Calculated properties

FeNi9Zn2 (space group P4/mmm), at 7.5 GPa
functional: r2SCAN meta-GGA
density of states within about 0.4 eV of the Fermi level: 0.724 states/eV per atom
spin polarisation near the Fermi level: -49.33 %
largest spin moment on one atom: 3.073 μB

ZrNbSn2S8 (space group Pm)
functional: vdW-DF
density of states within about 0.4 eV of the Fermi level: 0.222 states/eV per atom

Pb2SnSi3C6 (space group P1)
functional: r2SCAN meta-GGA
density of states within about 0.4 eV of the Fermi level: 0.093 states/eV per atom

Hf8Ni4As3P (space group Cm), +1.5% equibiaxial strain in (001)
functional: HSE06 hybrid DFT
density of states within about 0.4 eV of the Fermi level: 0.467 states/eV per atom